{"compound": "amorphous InGaZnO4", "system": "In atom (bonded to 4 O; to 5 O without the defect; 2.75 Å from the defect) at an O vacancy (charge +2; the missing O was bonded to 2 In, 1 Ga and 1 Zn; nearest metals Zn at 2.5 Å, In at 2.5 Å, Ga at 2.7 Å, In at 2.8 Å and Zn at 3.1 Å)", "method": "r²SCAN", "remark": "not checked against measurements; a learned potential made the glass; without the cell's charged background, about 0.2 eV higher per unit of positive charge; with the core hole its sign may differ", "initial-state contribution to the In 1s binding energy shift from the average over In atoms in the defect-free film [eV]": -0.22, "change in the atom's initial-state In 1s binding energy on introducing the defect [eV]": 0.01}